Computed values

Formula	Case	Functional	Remark	Result
TiN(111), with a full layer of O in the places of the next N, and H on one O in three, carrying the product of Ru(chd)(CO)3 → Ru(chd)(CO)2* + CO	reaction Ru(chd)(CO)2* + H2 → RuH(chd)(CO)2* + H* (with that H on an atom that held the fragment), 0.93 nm² cell	optB88-vdW//r²SCAN+rVV10	not checked against measurements	activation barrier (from the adsorbed state) 0.56 eV; transition-state energy (relative to the separated reactants) 0.41 eV; largest barrier from a minimum on the path itself 0.52 eV
non-crystalline HfO2 with 6.7 surface OH groups per square nanometer	reaction Ru(acac)3 → Ru(acac)2* + acac* (Ru(acac)3 = tris(acetylacetonato)ruthenium), 2.39 nm² supercell	HSE06-D3(BJ)//r²SCAN+rVV10	r2SCAN+rVV10 missed its lab check on barriers; a higher saddle may lie on the way; a lower path may exist; one patch of a glass that a learned potential made; the saddle covers only part of the step	activation barrier (from the adsorbed state) 1.95 eV; transition-state energy (relative to the separated reactants) 0.10 eV